Task: estimate the r²SCAN result for the (001) surface of Cs8W3TeO16 (Pm).
Answer: surface energy per unit area 0.21 J m-2

Task: estimate the r²SCAN result for Y6Pd16In7(111) surface (Fm-3m).
Answer: surface energy per unit area 1.23 J m-2

Q: What does r²SCAN give for Ba5Si4O8Cl10(0001) surface (P-3m1)?
A: The surface energy per unit area is 0.02 J m-2.

Task: estimate the r2SCAN+rVV10 result for Ba3GaN3(0001) surface (P63/m).
Answer: surface energy per unit area 0.55 J m-2

Q: What does r²SCAN give for La6Cu5Sb8(103) surface (I-4)?
A: The surface energy per unit area is 0.88 J m-2.

Q: What does r2SCAN+rVV10 give for ordered Cs0.5Rb0.5ScO2(001) surface (P4mm)?
A: The surface energy per unit area is 0.25 J m-2.

Task: estimate the r²SCAN result for the (2-30) surface of Li4Cu2SbAsS8 (P1) (remark: perhaps lowered by a distortion).
Answer: surface energy per unit area 0.29 J m-2

Q: What does r²SCAN give for Cu2ZnSe2(111) surface (P-4m2)?
A: The surface energy per unit area is 0.21 J m-2.

Task: estimate the r²SCAN result for Ca2GaAlO5(001) surface (Pnma).
Answer: surface energy per unit area 1.45 J m-2

Q: What does r²SCAN give for the (001) surface of NiPd3Si4 (P21/m) (no spin)?
A: The surface energy per unit area is 1.57 J m-2.

Task: estimate the r²SCAN result for the (0001) surface of Sr2Th3Ge3C (P63/mcm) (another cut).
Answer: surface energy per unit area 0.98 J m-2

Q: What does r2SCAN+rVV10 give for Li2MgSiTe4(101) surface (I-4) (remark: may be polar)?
A: The surface energy per unit area is 0.46 J m-2.

Task: estimate the r²SCAN result for pyrochlore Ca2Nb2O7(100) surface.
Answer: surface energy per unit area 1.40 J m-2

Q: What does r²SCAN give for Co3Ni2BeGe3(10-10) surface (P63/mcm)?
A: The surface energy per unit area is 1.18 J m-2.

Task: estimate the r2SCAN+rVV10 result for SrSiAs2(101) surface (I-42d) (remark: may be polar).
Answer: surface energy per unit area 0.89 J m-2

Task: estimate the r2SCAN+U+rVV10 result for Ti7F27(001) surface (P1) (remark: may be polar).
Answer: surface energy per unit area 0.10 J m-2

Task: estimate the r²SCAN result for Sb4OS3Br4(10-1) surface (P1).
Answer: surface energy per unit area 0.08 J m-2

Task: estimate the r²SCAN result for the (0001) surface of Na8Bi3Nb4SbO24 (R3).
Answer: surface energy per unit area 0.41 J m-2

Task: estimate the r²SCAN result for the (114) surface of K2Th2Se5 (Cmc21).
Answer: surface energy per unit area 0.45 J m-2

Task: estimate the r²SCAN result for the (110) surface of CaGe4O9 (C2) (remark: may be polar).
Answer: surface energy per unit area 1.22 J m-2

Task: estimate the r²SCAN result for ScRhTe(20-21) surface (P63mc).
Answer: surface energy per unit area 1.00 J m-2

Q: What does r²SCAN give for LiMgGaP2(112) surface (Fdd2)?
A: The surface energy per unit area is 0.73 J m-2.

Q: What does r²SCAN give for Eu2Pa2O7(111) surface (Fd-3m)?
A: The surface energy per unit area is 0.94 J m-2.

Task: estimate the r²SCAN result for Sn5O6(110) surface (P21/c).
Answer: surface energy per unit area 0.51 J m-2